- ordered Ge0.5Sn2.5N4 (space group Pm): GLLB-SC calculated energy gap 1.19 eV
- ScTeCl, two-dimensional structure, in-plane uniaxial ε = +3.6%, ⊥ shortest lattice translation: HSE06 calculated energy gap 3.04 eV
- Cs2HBr (space group P4/mmm): SCAN calculated energy gap 3.50 eV
- KH2PO3S (space group Cm): GW (G₀W₀@PBE) calculated energy gap 7.35 eV